DFT results

r2SCAN gives ZnO (P63mc) with Nb on 1.39% of the Zn sites (5.9×10²⁰ cm⁻³) (periodic array of neutral dopants, at the undoped r2SCAN lattice, site symmetry m, no spin-orbit coupling) (remark: not checked against measurements; another form is close in energy, and other methods may prefer it) a mean energy of the second-lowest majority-spin Nb d level in the conduction band above the valence band edge of 2.74 eV, a lower edge of the second-lowest majority-spin Nb d resonance in the conduction band relative to the valence band maximum of 2.69 eV, a highest energy of the second majority-spin Nb d-like level from the bottom in the conduction band above the top of the valence band of 2.76 eV, an occupation of the second-lowest Nb-d state within the conduction band (majority-spin channel) of 0.0 % and a Nb-projected weight of the second-lowest majority-spin Nb d level within the conduction band of 70 %.